At the HSE06 level, the (10-11) surface of Ba2SeH2 [P-3m1] (17.3 Å film) shows an ionization energy of 3.39 eV.
At the r2SCAN level, a film, in (100) orientation, of F2 H1 Tl1 (about 9 Å thick (on the ordered crystal's own axes)) shows an ionization energy of 6.98 eV.
According to HISS, a sheet of VSe2 [R3m] (2 layers) (remark: doubtful) has an ionization energy of 6.61 eV.
At the LDA level, intermetallic CsLiTlBi(11-20) surface [R3m] (9.8 Å film) shows an ionization energy of 3.34 eV.
According to PBEsol, the (001) surface of Ba2TaN3 (barium tantalum nitride) [C2/c] (6.6 Å film) has an ionization energy of 3.54 eV.
At the HISS level, the (11-20) surface of RbLi2BiCl6 (rubidium lithium bismuth chloride) [R-3] (9.9 Å film) (remark: doubtful: the cell's symmetry or starting geometry may have kept it from a lower structure) shows an ionization energy of 8.19 eV.
According to HISS, Cl1 F3 Pd1 Rb2(110) surface [Amm2] (8.9 Å film) has an ionization energy of 6.76 eV.
At the HISS level, the (101) surface of La2Zr2O5Te2 [I4/mmm] (4.1 Å film) shows an ionization energy of 4.59 eV.
At the PBEsol level, the (100) surface of Ca2SnS4 (calcium tin sulfide) [Pbam] (7.0 Å film) shows an ionization energy of 5.31 eV.
According to r2SCAN, the (11-20) surface of Ir2InO6 (iridium indium oxide) [P-31m] (5.1 Å film) has an ionization energy of 5.75 eV.
At the r2SCAN level, Cd2 Mg1 S1 Se2(100) surface [Cmc21] (6.3 Å film) shows an ionization energy of 6.40 eV.
According to vdW-DF-C09, a 2D sheet of S5 Sn1 Te1 W2 [Cm] (1 layer) (remark: doubtful) has an ionization energy of 5.82 eV.
At the WC level, the (001) surface of CaSnF6 (calcium tin fluoride) [Fm-3m] (4.2 Å film) shows an ionization energy of 8.58 eV.
According to HSE12s, the (010) surface of MgVO3 (magnesium vanadium oxide) [Cmcm] (20.3 Å film) has an ionization energy of 7.62 eV.
At the vdW-DF2 level, the (11-20) surface of YSeF [P63/mmc] (5.9 Å film) shows an ionization energy of 6.21 eV.
According to PBEsol, the (110) surface of Ca4AuSnN2 (calcium gold tin nitride) [Amm2] (5.7 Å film) has an ionization energy of 2.67 eV.
According to r2SCAN+D3(BJ)+SOC, a 2D sheet of As1 S2 Sb2 [C2/m] (2 layers) has an ionization energy of 4.58 eV.
According to HISS, the neutral Zn vacancy in a sheet of zinc dibromide (36-atom cell) has an ionization energy of 7.73 eV.
At the LDA level, indium(III) oxide(001) surface [C2/m] (13.2 Å film) shows an ionization energy of 6.75 eV. In the lab, In2O3 (Ia-3) shows an ionisation energy of 8.15 eV.
According to HSE06, the (100) surface of BaSr2O3 [Immm] (7.4 Å film) has an ionization energy of 3.68 eV.
According to HSE06, the (11-20) surface of CsAgSnCl6 (cesium silver tin chloride) [P312] (10.2 Å film) has an ionization energy of 7.24 eV.
According to PBEsol, the (001) surface of CdAs2 [P41212] (15.4 Å film) has an ionization energy of 4.65 eV.
According to LDA, the (110) surface of Cs2RbFeF6 (cesium rubidium iron fluoride) [Fm-3m] (9.7 Å film) has an ionization energy of 5.38 eV.
At the SOGGA level, the (11-20) surface of K3LaBr6 (potassium lanthanum bromide) [R-3] (4.1 Å film) shows an ionization energy of 5.83 eV.